Simulation summary

| formula | symmetry | case | functional | remark | ΔE relative to the Pmc21 ordered structure (25% unlike pairs) [meV atom⁻¹] |
|---|---|---|---|---|---|
| ordered TiCoSi0.5Ge0.5 | Pm | 58% unlike-species pairs, Pm ordering | HSE12s | doubtful: it includes the strain energy of another functional's geometry | -1.663 |